First-principles data

* hexagonal ZrCu4Al [P6/mmm]: r2SCAN 400–700 nm absorption cross section per volume of a sphere in water in the small-particle limit 20 μm²/μm³, 700–1350 nm absorption cross section per volume of a sphere in water in the small-particle limit 4.7 μm²/μm³
* SrNiIrCu [R3m]: r2SCAN 400–700 nm absorption cross section per volume of a sphere in water in the small-particle limit 12 μm²/μm³, 700–1350 nm absorption cross section per volume of a sphere in water in the small-particle limit 5.0 μm²/μm³
* La2Cu4AgAl3 [P-4m2]: r2SCAN 400–700 nm absorption cross section per volume of a sphere in water in the small-particle limit 25 μm²/μm³, 700–1350 nm absorption cross section per volume of a sphere in water in the small-particle limit 5.1 μm²/μm³
* tetragonal Sc2RuAg2 [I4/mmm]: r2SCAN 400–700 nm absorption cross section per volume of a sphere in water in the small-particle limit 17 μm²/μm³, 700–1350 nm absorption cross section per volume of a sphere in water in the small-particle limit 5.7 μm²/μm³